Q: What does r2SCAN give for the (100) surface of gamma-TiCu (P4/nmm) (ending in TiCu over TiCu)?
A: The specific surface energy is 2.26 J/m2.